Simulation summary

| formula | symmetry | case | theory | result |
|---|---|---|---|---|
| orthorhombic Li1 N1 O1 Si1 | Pmmn | keeping the LiTiNO lattice | PBEsol | average electronic part of the relative permittivity 4.559; directionally averaged long-wavelength refractive index 2.135 |
| monoclinic Ge1 O4 Ti1 | Cc | +1% (100) biaxial strain | SevenNet-0 (machine-learned potential) | strain energy per atom 0.333 meV atom⁻¹; ⟨σ_∥⟩ (tension positive) 0.210 GPa |
| Li4Pd4Ge | I4/mmm | - | PBEsol | wavenumber of the lowest-lying optical phonon at the Brillouin zone centre (negative if imaginary) 92.04 cm-1 |
| rhombohedral Fe3 Zn1 | R-3m | - | PBEsol+DMFT | largest local d moment surviving at long times in the paramagnet 1.898 μ_B; instantaneous d-shell moment (maximum over sites) 2.381 μ_B |